We ran DFT (r2SCAN) on BaSI [Immm, orthorhombic] (remark: without LO-TO splitting) and found that its ω_max(Γ) is 489 1/cm.

When IrRh₂ [Immm, orthorhombic] is calculated with DFT (PBEsol) (remark: without LO-TO splitting), the ω_max(Γ) is 212 1/cm.

We ran DFT (PBEsol) on AgCaI₂Br [C2, monoclinic] (remark: without LO-TO splitting) and found that its ω_max(Γ) is 187 1/cm.

When ZrSe₂I₂ [C2/m, monoclinic] is calculated with HSE06+D3 (remark: without LO-TO splitting), the ω_max(Γ) is 333 1/cm.